Calculated properties

the aqueous reaction HF + Ti(OH)3(NH2) → NH3 + TiF(OH)3, undissociated molecules at 1 mol/L in pure water, no explicit solvent / ωB97M-V/C-PCM//B3LYP-D4 (remark: checked against only a few measurements) / free-energy change ΔG from reactants to products at 25 °C: -71.4 kJ/mol
(0001) surface of fluorinated α-Al2O3, 15.3 F atoms/nm², ligand transfer F* + HBr → Br* + HF, which hands Br to a top Al atom (originally bonded to 3 O and 3 F), 1.37 nm² surface cell / r²SCAN+rVV10 / ZPE correction to the activation energy from the adsorbed state: 0.06 eV / difference in zero-point vibrational energy between the transition state and the separated reactants: 0.08 eV / ZPE correction to E_ads before reaction: 0.02 eV / ZPVE correction to ΔE_rxn (separated products relative to separated reactants): 0.03 eV
gallium atom replacing sulfur in a free-standing GaS monolayer / dielectric-dependent range-separated hybrid r²SCAN (remark: the defect holds the carrier little better than the perfect sheet does; the same atoms are lower as another defect; such values missed their lab check) / (2+/+) double donor level above the valence band: 0.21 eV / (2+/+) double donor level below the conduction band: 4.09 eV / (+2/+1) charge transition level relative to the vacuum level: -7.13 eV
amorphous SiO2 of ordinary density, built by bond switching, one H2 molecule, at one cell's bottleneck, in a ring of 7 Si and 7 O atoms, centred 2.39 Å from the nearest atom of the undisturbed glass, closest contact H to O 2.39 Å / PBE0-D3(BJ) on r²SCAN+rVV10 geometries (remark: the same calculation in r2SCAN+rVV10 missed its lab check on average over such films; the glass is a bond-switching model) / Ea for permeation (highest transition state on the easiest route through the glass vs. the free gas): 0.15 eV / diffusion barrier (highest point on the lowest-barrier path through the glass, relative to the lowest-energy site): 0.31 eV
H/Si(100)-(2×1) at one H per dimer atom, reaction Si-H* + Ge2H6 → Si-GeH3* + GeH4, 1.18 nm² supercell / r²SCAN+rVV10 (remark: not checked against measurements) / reaction energy (from the separated reactants to the separated products, with the product in its lowest form found): -0.15 eV
TaN(001)/a-Al2O3/TaN(001) (+4.8 O/nm²), Al atom (bonded to 4 O at 1.75 to 1.79 Å; 5.0 Å into the amorphous Al2O3 from the electrode's outer plane) in a stack / r²SCAN ΔSCF (remark: atoms' shifts narrowly missed their lab check; one small model of the interface; the stack has a lower, rebuilt form; the oxide's binding energies are probably too high) / aluminum 2p photoelectron binding energy Eb below the Fermi level, calibrated to one experimental reference line: 75.51 eV
In–O bond cleavage in In(OH)2(H2O)-OIn(OH)2(H2O) (a cluster model of In2O3) by Cl⁻ in aqueous solution, 1 M etchant, 3 more waters treated explicitly, bond from the metal to the incoming group forms first / ωB97M-V/SMD//B3LYP-D4 (remark: this method missed its lab check; the metal has fewer neighbors than in many solids, so may react far more easily than its film; the metal may hold too few waters; ωB97M-V's barriers on metals are below measured ones; forms with a further bridge, which can be much lower, were left out) / overall free-energy barrier ΔG‡ (25 °C, largest climb from the reactants or any earlier minimum): 47.9 kJ/mol / base-10 logarithm of the per-bond Eyring rate in s⁻¹ at 25 °C and an etchant concentration of 1 mol L⁻¹: 4.4
bare bixbyite Sc2O3(111), reaction Sc(acac)* + Hacac(g) → Sc(acac)2* + H* (on O) at a top Sc atom (originally bonded to 5 O), 1.67 nm² cell / rev-vdW-DF2//r²SCAN+rVV10 (remark: not checked against measurements; a state may be metastable) / reaction energy for uptake of the ligand: -1.48 eV